Simulation summary

compound  space group  case  functional  remark  calculated band-gap energy [eV]
LaPd4Al2  I4/mmm  -  HSE06  -  0.0
cubic In4Sn4BiSb3  P-43m  -  HSE06  -  0.0
monoclinic Ti4W  P21/m  (010) surface, 6.9 Å thick film  r2SCAN  -  0.0
trigonal LaPtSbO6  P312  (11-20) surface, 7.9 Å thick film  HSE06  -  2.4
tetragonal Ba2Pb6Se5S3  I4/mmm  -  M06-HF  -  6.4
orthorhombic Ba2HgSbBi  Cmc21  -  WC  -  0.0
monoclinic TiGeO4  C2/m  (110) surface, 7.0 Å thick film  PBEsol  -  2.8
hexagonal KCoCl3  P63/mmc  -  HSE06+SOC  doubtful: the run may have ended in a false, metastable or unconverged electronic or spin state  3.1
orthorhombic La2YRhPd2Sn3  Amm2  (010) surface, 19.6 Å thick film  HISS  -  0.0
monoclinic LaAsP  P21/c  (001) surface, 10.1 Å thick film  HSE06  -  0.5
tetragonal FeWO4Cl  P4/nmm  ultrathin sheet, 2-layer  HSE06  not the ground state  3.1
orthorhombic CaYPt2  Amm2  (010) surface, 9.6 Å thick film  HSE06  -  0.0
trigonal MgCd3Se3Te  P3m1  -  HSE06  -  1.2
trigonal SrMgZn2Ge2  P-3m1  (11-20) surface, 6.4 Å thick film  HSE06  -  0.0
CdHg2ZnS4  P3m1  (11-20) surface, 6.1 Å film  r2SCAN  -  1.9
Ge2SeTe  R3m  (11-20) surface, 6.1 Å film  GW (G0W0@r²SCAN)  -  1.6
tetragonal LaAuZn2In  I-4m2  (100) surface, 8.7 Å thick film  PBEsol  -  0.0
rhombohedral SrAu2Cu  R-3m  (10-10) surface, 7.7 Å thick film  HSE06  -  0.0
rhombohedral BaSrRhGe  R3m  (11-20) surface, 4.3 Å thick film  r²SCAN+SOC  -  0.0
monoclinic Nb4Co3RuAl2  C2  -  PBEsol  -  0.0
monoclinic TiNiAl6  C2  -  HSE06  -  0.0
TiPt2CuAl2  P2/m  (110) surface, 7.5 Å film  HSE06  -  0.0
SrMgGa4  P6/mmm  (10-10) surface, 11.8 Å film  mBEEF  -  0.0
trigonal Na3HF2  P-3m1  -  PBEsol  -  3.3